low-density amorphous InGaZnO4 (5.53 g/cm³), O atom (bonded to 1 Ga and 2 Zn; 3.68 Å from the defect) at interstitial H (charge -1; as a hydroxyl; nearest metals Ga at 2.3 Å, Zn at 2.4 Å, Zn at 2.7 Å, Ga at 2.8 Å and In at 2.9 Å) / DFT (r2SCAN) (remark: such values missed their lab check; a learned potential made the glass; metals trap two of the electrons, and in HSE06 such forms are almost never as stable as charge +1) / electric quadrupole coupling constant C_Q of the O-17 nucleus: 5.59 MHz / asymmetry η_Q of the quadrupole coupling tensor: 0.54
F-terminated bixbyite In2O3(111) (10.1 F nm⁻²), surface In atom (bonded to 3 F and 3 O; 1.8 Å below the surface's top heavy atom) / r2SCAN ΔSCF on r2SCAN+rVV10 geometries (remark: its lab check passed, but had no case like this; one of several forms of this termination) / ΔE_B(In 3d5/2) relative to the substrate line: 0.08 eV / initial-state contribution to the In 3d5/2 core-level shift relative to the substrate peak: -0.35 eV / In 3d5/2 XPS shift due to final-state effects, measured from the substrate's own peak: 0.43 eV
TiN(111), with a full layer of NH in the places of the next N, bis(ethylcyclopentadienyl)ruthenium adsorbed, 0.93 nm² cell, gas at 10 Pa / transition-state theory on optB88-vdW//r2SCAN+rVV10 (remark: not checked against measurements) / log10(θ) at adsorption-desorption equilibrium for the intact molecule, 250 °C, reactions ignored: -2.9
Al (Fm-3m, no. 225), freestanding 0.69-nm-thick (111)-oriented thin film, d = 3 ML, current parallel to [1-21], T = 300 K / DFT (r2SCAN) (remark: not checked against measurements) / width-normalised ballistic conductance for a chemical potential shift of -0.2 eV: 10.3 G₀/nm / width-normalised ballistic conductance for a chemical potential shift of -0.1 eV: 10.5 G₀/nm / width-normalised ballistic conductance for a chemical potential shift of +0.1 eV: 11.5 G₀/nm / width-normalised ballistic conductance for a chemical potential shift of +0.2 eV: 12.1 G₀/nm
monoclinic HfO2(-111) hydroxylated to 2.3 OH/nm² at terminal sites and 2.3 OH/nm² at bridging sites, reaction O-H* + HfCl4 → O-HfCl3* + HCl, 1.31 nm² surface unit cell, gas-phase pressure of 10 Pa / transition-state theory on r2SCAN+rVV10 (remark: this method missed its lab check on sticking probabilities; the saddle may be that of another motion; with estimated vibrations) / log10 of the net turnover frequency in s⁻¹ at 150 °C, neglecting competing reactions: 2.7 / log10 of the net turnover frequency in s⁻¹ at 250 °C, neglecting competing reactions: 4.1 / log10 of the net turnover frequency in s⁻¹ at 350 °C, neglecting competing reactions: 4.1 / log10 of the net turnover frequency in s⁻¹ at 450 °C, neglecting competing reactions: 4.0
bare Cu(111), reaction C4H9S* + H2 → BuSH + H* at a full inhibitor layer of butanethiol (bound by BuSH → C4H9S* + ½ H2; 6.1 per nm²), 1.48 nm² cell / optB88-vdW//r2SCAN+rVV10 (remark: r2SCAN+rVV10 missed its lab check on layers' densities and losses) / energy of the adsorbed products relative to the separated reactants: 0.74 eV / overall reaction energy, separated reactants to separated products: 1.70 eV / E(separated products) − E(separated reactants), with the surface annealed: 1.45 eV / E_des of the gaseous product: 0.96 eV
the aqueous cleavage of the Ga-O bond of Ga(OH)2(H2O)-OGa(OH)2(H2O) (a cluster model of Ga2O3) by oxalic acid, 3 further explicit waters, etchant at 1 mol/L, an alternative to the lowest path found, a path on which the metal first binds the new group / LC-ωPBE-D3(BJ)/SMD//B3LYP-D4 (remark: this method missed its lab check; rough, as a constrained structure stands in for a saddle; the metal has fewer neighbors than in many solids, so may react far more easily than its film; the metal may hold too few waters; ωB97M-V's barriers on metals are below measured ones; forms with a further bridge, which can be much lower, were left out) / free energy of activation ΔG_act (25 °C, max. rise from reactants or any prior minimum): 57.3 kJ mol⁻¹
SiHCl2 adsorbed on Rh(111) / rev-vdW-DF2 / net Bader charge of the adsorbate: 0.25 e / adsorbate-induced work function change, one adsorbate per 1.01 nm²: -0.30 eV / highest unscaled harmonic adsorbate frequency ω_max: 2126 cm^-1
SiGe (F-43m) at 6.25% Tl occupancy of the Si site (1.5×10²¹ Tl atoms per cm³), ordered-alloy model without spin-orbit coupling, periodic arrangement of neutral dopant atoms, undoped bulk r2SCAN cell dimensions / HSE06 on r2SCAN geometries (remark: not checked against measurements; the mass is rough, as the band is strongly mixed) / Fermi velocity relative to that of the undoped band, corrected for supercell zone folding: 0.98
gas-phase EI fragmentation pathway HfOI + e⁻ → HfI + O⁺ + 2e⁻ / B2GP-PLYP-D3(BJ)//ωB97X-D3(BJ) (remark: not checked against measurements; spin-contaminated) / thermochemical threshold at 0 K: 21.48 eV
gas-phase dissociative ionization e⁻ + SiH2(tBu) → SiH2 + tBu⁺ + 2 e⁻ / CCSD(T)//ωB97X-D3(BJ) (remark: not checked against measurements) / thermochemical threshold at 0 K: 9.17 eV
second transition state in the aqueous cleavage of the Si-Si bond of Si(SiH3)2(OH)-SiH3 (a cluster model of silicon) by F⁻, 2 further explicit waters, etchant at 1 mol/L, associative path; at this point: Si-Si breaks / B3LYP-D4/C-PCM / Si-Si bond distance (bond to the leaving group): 3.278 Å / modulus of the imaginary frequency ω_i: 81 cm^-1
epsilon-NiIn (P6/mmm, no. 191) / LAK (remark: not checked against measurements) / A_FS (sum of spin-up and spin-down): 22.3 Å⁻² / mean Fermi velocity v_F: 7.44 ×10⁵ m/s / N(E_F): 0.395 states/(eV atom)
CdS (F-43m, no. 216), slip by 1/2[110] on the (001) plane, interplanar spacing 1.47 Å at the slip plane / LDA on r2SCAN geometries (remark: not checked against measurements) / γ_us (normal and lateral relaxation): 1210 mJ/m²
cubic BAs (F-43m, no. 216), Mg_B, defect charge -1, concentration 1e20 cm⁻³, carrier-phonon scattering not included / r2SCAN + T-matrix and Boltzmann transport (remark: this method missed its lab check on dopants that give free carriers) / ⟨τ_ph-def⁻¹⟩ at 1.5 THz (mass difference only): 0.0074 ns⁻¹ / ⟨τ_ph-def⁻¹⟩ at 2 THz (mass difference only): 0.025 ns⁻¹ / ⟨τ_ph-def⁻¹⟩ at 3 THz (mass difference only): 0.15 ns⁻¹ / ⟨τ_ph-def⁻¹⟩ at 4 THz (mass difference only): 0.79 ns⁻¹ / ⟨τ_ph-def⁻¹⟩ at 6 THz (mass difference only): 1.9 ns⁻¹ / ⟨τ_ph-def⁻¹⟩ at 8 THz (mass difference only): 0.47 ns⁻¹
Si3Ge (P-4m2) with B on 0.694% of the Si sites (2.5×10²⁰ cm⁻³), ordered alloy, periodic array of neutral dopants, site beside 4 Si, at the undoped r2SCAN lattice, site symmetry -42m, no spin-orbit coupling / TASK on r2SCAN geometries (remark: not checked against measurements; another form is close in energy, and other methods may prefer it) / hole–dopant scattering potential (rms matrix element × cell volume) for states 0.40 Å⁻¹ apart and 0.08 eV from the band edge: 99 eV Å³
potassium interstitial in amorphous SrTiO3, total charge +1, sample mean over the set of cells / DFT (r2SCAN) (remark: a learned potential made the glass) / Bader atomic charge of K at the migration starting point: 0.82 e / total spin magnetic moment at the initial NEB endpoint: 0 μB / nearest-neighbor distance of K in the initial state of migration: 2.55 Å / elastic strain energy of the glass network at the start of migration: 0.74 eV
bare Ru(0001) surface, tetrakis(dimethylamido)hafnium adsorbed on a full inhibitor layer of CF3COOH (bound by CF3COOH → C2O2F3* + ½ H2; 6.3 per nm²), 1.57 nm² surface unit cell, gas-phase pressure of 10 Pa / transition-state theory on rev-vdW-DF2//r2SCAN+rVV10 (remark: not checked against measurements; the adsorbed precursor is ionized, so this holds only at about one per cell; with estimated vibrations) / log10(θ) at adsorption-desorption equilibrium for the intact molecule, 250 °C, reactions ignored: -8.4
LuAlB4 (Pbam, no. 55), r²SCAN geometry, c < a < b setting / DFT-PBEsol / mean Fermi velocity v_F: 7.47 ×10⁵ m/s
MeOH adsorbed on bare θ-TaN(0001), ending in Ta, associative (non-dissociative) adsorption at 1.12 nm⁻² / vdW-DF2 (remark: the surface is metastable, as it has a lower form; at best metastable, as a reacted form is lower in r2SCAN+rVV10) / shortest O(adsorbate)-Ta(surface) bond length: 2.29 Å
a-In–Ga–Zn–O with cation ratio In:Ga:Zn = 1:1:2, O atom (bonded to 1 In, 1 Ga and 2 Zn; 3.54 Å from the defect) at an O vacancy holding one H (charge +1; as H on metal; the missing O was bonded to 2 In and 2 Zn; nearest metals Zn at 1.9 Å, In at 2.1 Å, In at 2.5 Å, Zn at 3.0 Å and Ga at 3.4 Å) / HSE06 on r2SCAN geometries (remark: such values missed their lab check; a learned potential made the glass; the sign means little, as η is near 1) / electric quadrupole coupling constant C_Q of the O-17 nucleus: -3.59 MHz
(012)-oriented twin boundary within monoclinic ZrO2 / DFT (r2SCAN) (remark: not checked against measurements; a lower structure may exist; may depend on the cell's size) / E_GB: 1.494 J m⁻² / grain-boundary free volume per unit area: 0.44 Å
bare Ir(111) following iodine adsorption, 11.8 × 10¹⁴ cm⁻² I added, surface unit cell of 0.76 nm² / r2SCAN+rVV10 (remark: a rebuilt layer, which a real surface needn't reach) / n_bb,broken per simulation cell: 9
Mg and Ge co-doped wurtzite AlN (12.5% and 12.5% of cation sites, respectively), σ = 0, single SQS configuration, Al36Mg6Ge6N48 / r2SCAN+rVV10 / mean Z*_⊥(N), perpendicular to c: -2.52 e / mean Z*_∥(N), parallel to c: -2.66 e
anatase TiO2:Sc,H (1 Sc replacing Ti, 1 interstitial H, 16-formula-unit cell), lowest arrangement found, stress-free, space group Pm, the ideal anatase cell's axes a ≤ b, single domain at 0 K and fixed strain / DFT (LDA) (remark: the same calculation in r2SCAN+rVV10 missed its lab check) / orientationally averaged static dielectric constant: 42.2 / ε_a(0): 53.9 / static dielectric tensor component ε_bb: 47.7 / c-axis static dielectric constant: 25.1
amorphous Si3N4 with 4.3 NH2 and 4.3 NH per nm², reaction N-H* + Ru(C6H6)(chd) → N-Ru(C6H6)(chd·H)* (Ru(C6H6)(chd) = (benzene)(1,3-cyclohexadiene)ruthenium) at a full inhibitor layer of acetic acid (bound by AcOH + NH2* → C2H3O2* + NH3; 4.3 per nm²), 1.16 nm² cell / optB88-vdW//r2SCAN+rVV10 (remark: not checked against measurements; a spectator ligand has slipped on or left its metal; its edge-sharing tetrahedra may be unusually reactive; one patch of a glass that a learned potential made; the slab has a lower form) / E_TS relative to the separated reactants: 0.99 eV / activation energy E_a referenced to the adsorbed state: 2.01 eV / ΔE_TS = E_TS(with inhibitor) − E_TS(without inhibitor), best site on each surface: 0.40 eV / energy of the adsorbed products relative to the separated reactants: 0.64 eV
aqueous Y-O scission with H2O2 as the etching species (no O-O cleavage, Y(OH)2(H2O)-OY(OH)2(H2O) cluster for Y2O3), microsolvated by 3 extra waters, 1 mol/L etchant, metal binds the entering ligand first / ωB97M-V/SMD//B3LYP-D4 (remark: this method missed its lab check; the metal has fewer neighbors than in many solids, so may react far more easily than its film; the metal may hold too few waters; ωB97M-V's barriers on metals are below measured ones; forms with a further bridge, which can be much lower, were left out) / in vacuo electronic energy contribution to the free energy of activation at 25 °C: 51.2 kJ mol⁻¹ / continuum solvation term of the activation Gibbs energy ΔG‡ at 25 °C: -10.4 kJ mol⁻¹ / zero-point correction to the Gibbs free energy barrier at 25 °C: 6.4 kJ mol⁻¹ / thermal enthalpy component of the free energy barrier at 25 °C: -4.3 kJ mol⁻¹ / −TΔ‡S (25 °C): 8.8 kJ mol⁻¹
ferroelectric o-phase (Pca21) Hf0.5Zr0.5O2 (001) layer between two grounded W (111) contacts, 8 cation layers, ordered cation arrangement, mismatch taken up by straining the bcc W, abrupt interfaces, no domain walls, P = 0 taken at cubic fluorite / RPBE on r2SCAN+rVV10 geometries (remark: the same calculation in r2SCAN+rVV10 missed its lab check; the electrode is strained by up to 6.7%; includes any change in the interface's bonding) / switching-induced shift of the electron injection barrier (P away from minus toward the electrode): -0.60 eV
adsorbate-free Mo(110) paired with beta-Si3N4(0001) having 6.0 OH and 6.0 NH per square nanometre, initial uptake of MoCl5 after the inhibitor pyridine (100 Pa; a full layer wherever it stays), precursor gas at 10 Pa / transition-state theory on r2SCAN+rVV10 (no better than guessing on published processes) (remark: this method missed its lab check on sticking probabilities; first steps on ideal surfaces, not a film's selectivity; the slab has a lower form; this approach missed its lab check on selectivity; uptake on Mo(110) may be too high; uptake on hydroxylated Si3N4 may be too high) / log₁₀ of the uptake selectivity ratio, Mo(110) over hydroxylated Si3N4, at 400 °C: 4.8
the gas-phase dissociative ionization e⁻ + Mg(CF3)Cl → MgCl⁺ + CF3 + 2 e⁻ / CCSD(T)//ωB97X-D3(BJ) (remark: not checked against measurements) / thermochemical threshold at 0 K: 10.53 eV
TiSi (Pnma, no. 62), C hopping between interstitial positions, CH4/H2 atmosphere with 1 bar of each gas, along the fastest direction [010], extrapolated from the dilute regime assuming no compound forms / RPBE + harmonic transition-state theory on rescaled r2SCAN geometries and vibrations (remark: not checked against measurements; reaching this path from the most stable site may cost more) / log₁₀ of the permeability Φ (atoms m⁻¹ s⁻¹) at 100 °C: -27.5 / log₁₀ of the permeability Φ (atoms m⁻¹ s⁻¹) at 400 °C: -3.1 / log₁₀ of the permeability Φ (atoms m⁻¹ s⁻¹) at 800 °C: 8.6
bare (001)-oriented monoclinic WO3 surface, ordered monolayer of the phosphonic acid C12H27O3P (R-PO(OH)2 → RPO3H* + H*, R = dodecyl, H* on a surface anion), surface density 3.69 molecules per nm², 2 in each cell / optB88-vdW on rev-vdW-DF2 geometries (remark: this kind of calculation missed its lab check; such changes were mostly too negative; protons moved, so the layer isn't quite the equation's product) / coating-induced work function change Δφ from the vacuum level shift under flat-band conditions: -2.04 eV